Computed values

## polar orthorhombic (Pca21) ZrO2 with Al on 6.25% of the cation sites and compensating vacancies on 1.56% of the O sites, stress-free, one quasi-random Zr30Al2O63 cell, single domain, axis 1 the long one and 3 along the polarization as counted from fluorite
r2SCAN+rVV10 results
remark: not checked against measurements
piezoelectric charge constant d31: -2.0 pm/V
piezoelectric charge constant d32: -4.6 pm/V
piezoelectric charge constant d15: -2.7 pm/V
piezoelectric charge constant d24: 15.4 pm/V

## polar orthorhombic (Pca21) ZrO2 with Y on 12.5% of the cation sites and compensating vacancies on 3.12% of the O sites, with the dopants filling adjacent cation planes in turn, normal to the polar phase's b axis, stress-free, Zr28Y4O62 cell, single domain, axis 1 the long one and 3 along the polarization as counted from fluorite
DFT-LDA results
remark: not checked against measurements; the polar phase is strongly distorted
piezoelectric charge constant d31: 28.9 pm/V
piezoelectric charge constant d32: -6.4 pm/V
piezoelectric charge constant d15: 17.8 pm/V
piezoelectric charge constant d24: 24.8 pm/V